First-principles data

* a free-standing (100) film of 6 cation layers cut from non-polar orthorhombic (Pbcn) HfO2, indexed on a 4.9 × 5.7 × 5.2 Å cell, bare: one-shot HSE06 on r2SCAN+rVV10 orbitals and geometries (remark: not checked against measurements; the k-mesh can miss a band edge) EA (bulk band edge, mean of both faces) 2.28 eV
* free-standing (100) slab of monoclinic (P21/c) ZrO₂ with 7 cation layers, nothing adsorbed on either face: one-shot HSE06 on r2SCAN+rVV10 orbitals and geometries (remark: not checked against measurements; the k-mesh can miss a band edge) EEA from the bulk CB edge on the high-vacuum-level side of the film 3.20 eV, bulk-referenced electron affinity (lower-vacuum-level side) 2.91 eV
* a free-standing (110) film of 8 cation layers cut from monoclinic (P21/c) Hf0.5Zr0.5O2, Hf and Zr in alternate planes, in-plane lattice relaxed, with areas as cut, bare: HSE06 on r2SCAN+rVV10 geometries (remark: not checked against measurements; the k-mesh can miss a band edge) EA (bulk band edge, mean of both faces) 1.45 eV